{"compound": "LaBi2O4Br", "space_group": "P4/mmm", "system": "under uniaxial strain of +1.6% in the [100] direction, other dimensions fixed", "method": "LDA", "calculated bandgap energy [eV]": 1.00}
{"compound": "Mg4Pd6SbAs", "space_group": "C2/m", "method": "PBEsol", "longitudinal wave velocity of the polycrystalline aggregate [km/s]": 4.498, "polycrystalline transverse sound velocity [km/s]": 2.057, "Debye characteristic temperature from elastic data [K]": 274.7}
{"compound": "Ag2CdVTe4", "space_group": "I-42m", "method": "PBEsol+SOC", "calculated bandgap energy [eV]": 0.00}
{"compound": "CSi9", "space_group": "R3m", "method": "r²SCAN", "crystallographic density D_x [g cm⁻³]": 2.414, "average nearest-neighbour interatomic distance [Å]": 2.217, "a-axis length [Å]": 3.713, "unit-cell parameter c [Å]": 45.77, "average distance from the C site to its 4 nearest neighbors [Å]": 2.140}
{"compound": "TiAl3-type NbGa3", "method": "r²SCAN", "remark": "doubtful", "phonon resistivity ρ_ph perpendicular to c at room temperature [μΩ-cm]": 24.58, "phonon contribution to the c-axis resistivity at room temperature [μΩ-cm]": 25.96, "λ_e-ph": 0.112, "electron mean free path (EMFP) at room temperature [nm]": 28.39}
{"compound": "TaPdS2", "space_group": "R-3m", "system": "cell parameters taken from VPdS2", "method": "r²SCAN", "density of states within about 0.2 eV of the Fermi energy [states/eV per atom]": 0.265, "mean Fermi velocity ⟨v_F⟩ [10⁵ m/s]": 5.722, "direction-averaged Drude plasma frequency [eV]": 3.933, "ab-plane unscreened plasma frequency [eV]": 4.466, "Drude ħω_p (c-axis component) [eV]": 2.550, "directionally averaged resistivity–mean free path product [10⁻¹⁶ Ω m²]": 20.67}
{"compound": "Sn5SeTe4", "space_group": "C2/m", "method": "r²SCAN+rVV10", "remark": "doubtful: it includes the strain energy of another functional's geometry", "E_form [eV per atom]": -0.31}
{"compound": "Ca4SnAs", "space_group": "P4/mmm", "method": "PBEsol", "ρλ figure of merit for basal-plane transport [10⁻¹⁶ Ω m²]": 36.57, "out-of-plane (c-axis) ρλ product [10⁻¹⁶ Ω m²]": 27.30, "Hill-averaged Poisson ratio": 0.257, "longitudinal wave velocity of the polycrystalline aggregate [km/s]": 4.594, "polycrystalline transverse sound velocity [km/s]": 2.627, "Debye characteristic temperature from elastic data [K]": 276.5}